Computed values

Crystal, Symmetry, Case, Functional, Remark, WF [eV]
Ga3Zr5, -, "film with its surfaces parallel to the (101) planes, roughly 7 Å in thickness, outermost Ga sites occupied by In", DFT-HSE06, -, 3.85
CuMgAs(10-10), "P63mc, No. 186", 17.7 Å slab, vdW-DF, doubtful, 4.49
CuAgW, -, "film with its surfaces parallel to the (100) planes, approximately 11 Å thick", DFT-HSE06, -, 4.37
AlMo(100), "P4/nmm, No. 129", 8.0 Å slab, r2SCAN+SOC, -, 4.08
Mn2Ti7(001), "C2/m, No. 12", 17.9 Å slab, DFT-PBEsol, -, 3.69
AgNbHf2(110), "P4/mmm, No. 123", 7.1 Å slab, DFT-r2SCAN, -, 4.22
Sc4GeS3(100), "I4/mmm, No. 139", 10.5 Å slab, DFT-r2SCAN, doubtful, 3.17
ZnAu3Y4(110), "P4/mmm, No. 123", 10.1 Å slab, DFT-PBEsol, -, 3.43
Sn3La4Sr2O2(101), "I4/mmm, No. 139", 14.5 Å slab, vdW-DF-C09, -, 2.09
Nb4SnC2S, P-6m2, "(11-20) surface, 8.1 Å film", DFT-r2SCAN, -, 3.91
MoV2Nb(110), "P4/mmm, No. 123", 6.5 Å slab, DFT-r2SCAN, -, 4.69
Ga3PtLa(100), "I4mm, No. 107", 6.5 Å slab, r2SCAN+SOC, -, 4.03
ScHCl, "R-3m, No. 166", "free-standing 2D crystal, 1L", rVV10, -, 3.98
Pd2TbGe2(100), "I4/mmm, No. 139", 4.2 Å slab, DFT-r2SCAN, -, 4.39
Ca8Sr4Ba(100), "C2/m, No. 12", 18.9 Å slab, DFT-PBEsol, -, 2.69
PdMnS2(11-20), "R-3m, No. 166", 7.8 Å slab, DFT-HSE06, "doubtful: the cells may be in different spin or electronic states, so their differences needn't come from the stated change", 5.09
ordered TaW0.5Mo0.5(110), "P4mm, No. 99", 4.5 Å slab, DFT-PBEsol, -, 4.64
Sn4Ni2Co(110), "C2/m, No. 12", 3.8 Å slab, DFT-r2SCAN, -, 4.53
BaLa2Zn3, P4/mmm, "(110) surface, 10.7 Å film", AM05, -, 1.57
Hg5Mn2(100), "P4/mbm, No. 127", 14.6 Å slab, DFT (LDA), -, 2.90
BiNiTe(110), "Pmn21, No. 31", 12.7 Å slab, HSEsol, -, 4.63
AlCoIrMn(110), "F-43m, No. 216", 10.3 Å slab, DFT (LDA), -, 5.09
In2Ti3Se6(010), "C2/m, No. 12", 16.0 Å slab, DFT-r2SCAN, -, 4.31
Au2SnSb, R3m, "(11-20) surface, 8.3 Å film", DFT-r2SCAN, -, 4.34